Computed values

Formula	Symmetry	Method	Result
Sc3ZnN	R-3c	r²SCAN	interband part of Im ε(ω) at a photon energy of 0.5 eV 25; interband part of Im ε(ω) at a photon energy of 0.75 eV 20; interband part of Im ε(ω) at a photon energy of 1 eV 22; interband part of Im ε(ω) at a photon energy of 1.25 eV 20; interband part of Im ε(ω) at a photon energy of 1.5 eV 21; interband part of Im ε(ω) at a photon energy of 2 eV 16
Sr3AgAl3Ge2	P-62m	r²SCAN	interband part of Im ε(ω) at a photon energy of 3 eV 14; interband part of Im ε(ω) at a photon energy of 5 eV 4.1